Computed values

## hydrogen-terminated Si(001)-2×1 surface, in-plane strain +1.5% (positive = tensile), neutral P atom on Si's site, slab model with a 2.44 nm² lateral cell
r2SCAN+rVV10 results
d_avg of the P–host bonds with P in atomic layer 6: 2.35 Å
mean length of the P atom's bonds to the host (in the ninth atomic layer): 2.36 Å
mean length of the P atom's bonds to the host (in the top atomic layer, without that site's H): 2.33 Å